{"compound": "GeTeS", "space_group": "P-4", "method": "r2SCAN+rVV10", "volumetric mass density [g/cm^3]": 4.54, "decomposition energy ΔEd (compound minus competing phases) [meV/atom]": 20, "atomisation energy per atom [eV/atom]": 3.42, "experiment": "GeTeS (α): density 5.1 g/cm³"}
{"compound": "intermetallic BaMnGa3", "space_group": "No. 221", "method": "SCAN", "volumetric mass density [g/cm^3]": 6.05, "DOS at EF [per eV per atom]": 0.09}
{"compound": "chromium zinc phosphide CrZn3P4", "space_group": "No. 166", "method": "r2SCAN+rVV10", "volumetric mass density [g/cm^3]": 4.32, "decomposition energy ΔEd (compound minus competing phases) [meV/atom]": 170, "atomisation energy per atom [eV/atom]": 3.06, "DOS at EF [per eV per atom]": 0.16}
{"compound": "technetium ruthenium antimonide Tc5RuSb", "space_group": "No. 57", "system": "nonmagnetic calculation", "method": "r2SCAN", "volumetric mass density [g/cm^3]": 10.55, "atomisation energy per atom [eV/atom]": 5.73, "DOS at EF [per eV per atom]": 0.846}
{"compound": "calcium chromium telluride CaCr2Te4", "space_group": "No. 227", "method": "r2SCAN+rVV10", "volumetric mass density [g/cm^3]": 5.10, "decomposition energy ΔEd (compound minus competing phases) [meV/atom]": 169, "atomisation energy per atom [eV/atom]": 3.52}
{"compound": "BeB2C2", "space_group": "Pmmn", "method": "r2SCAN", "volumetric mass density [g/cm^3]": 2.33, "atomisation energy per atom [eV/atom]": 6.43}
{"compound": "Mn2Zn2C", "space_group": "P-3m1", "method": "r2SCAN", "volumetric mass density [g/cm^3]": 6.99, "decomposition energy ΔEd (compound minus competing phases) [meV/atom]": 14, "atomisation energy per atom [eV/atom]": 3.49, "DOS at EF [per eV per atom]": 0.27}
{"compound": "Ga2Se (gallium(I) selenide)", "space_group": "No. 148", "method": "r2SCAN+rVV10", "volumetric mass density [g/cm^3]": 5.22, "decomposition energy ΔEd (compound minus competing phases) [meV/atom]": 38, "atomisation energy per atom [eV/atom]": 3.33, "DOS at EF [per eV per atom]": 0.22, "experiment": "Ga2Se (phase not stated): density 5.02 g/cm³"}
{"compound": "potassium lithium oxide KLiO2", "space_group": "No. 59", "method": "r2SCAN", "volumetric mass density [g/cm^3]": 2.36, "decomposition energy ΔEd (compound minus competing phases) [meV/atom]": 112, "atomisation energy per atom [eV/atom]": 3.31}
{"compound": "cesium barium telluride Cs2Ba2Te3", "space_group": "No. 139", "method": "r2SCAN", "volumetric mass density [g/cm^3]": 3.85, "decomposition energy ΔEd (compound minus competing phases) [meV/atom]": 226, "atomisation energy per atom [eV/atom]": 3.27}
{"compound": "lutetium iron boride LuFe12B6", "space_group": "No. 166", "method": "r2SCAN", "volumetric mass density [g/cm^3]": 7.70, "decomposition energy ΔEd (compound minus competing phases) [meV/atom]": 98, "atomisation energy per atom [eV/atom]": 5.31, "DOS at EF [per eV per atom]": 0.55}
{"compound": "MgHf2O5", "space_group": "Cmcm", "method": "r2SCAN", "volumetric mass density [g/cm^3]": 7.23, "decomposition energy ΔEd (compound minus competing phases) [meV/atom]": 42, "atomisation energy per atom [eV/atom]": 7.13}